Q: What does PBEsol on r²SCAN geometries give for the model's 3 W atoms bonded to ten W and two O in the electrode in a stack of monoclinic HfO2(010) between W(110) electrodes with 5.6 more O per nm² (remark: atoms' shifts narrowly missed their lab check; one small model of the interface)?
A: The average initial-state shift of the tungsten 4f binding energy with respect to its mean value inside the electrode is 0.32 eV, the minimum initial-state W 4f core-level shift relative to the mean line inside the electrode is 0.24 eV and the highest initial-state W 4f chemical shift referenced to the mean peak position inside the electrode is 0.41 eV.

Q: What does PBEsol on r²SCAN geometries give for the model's 5 W atoms bonded to six W and two O in the electrode in a stack of W(001)/o-Hf0.5Zr0.5O2/W(001) capacitor with an excess of 6.0 O/nm² (remark: atoms' shifts narrowly missed their lab check; one small model of the interface; the stack has a lower, rebuilt form)?
A: The average initial-state shift of the tungsten 4f binding energy with respect to its mean value inside the electrode is 0.60 eV, the minimum initial-state W 4f core-level shift relative to the mean line inside the electrode is 0.45 eV and the highest initial-state W 4f chemical shift referenced to the mean peak position inside the electrode is 0.77 eV.

Task: estimate the PBEsol on r²SCAN geometries result for the model's 2 W atoms bonded to ten W and one Si in the electrode in a stack of W(110)/a-SiO2/W(110) stack with 1.8 extra O atoms per nm² (remark: atoms' shifts narrowly missed their lab check; one small model of the interface; the stack has a lower, rebuilt form).
Answer: average initial-state shift of the tungsten 4f binding energy with respect to its mean value inside the electrode -0.44 eV, minimum initial-state W 4f core-level shift relative to the mean line inside the electrode -0.44 eV and highest initial-state W 4f chemical shift referenced to the mean peak position inside the electrode -0.44 eV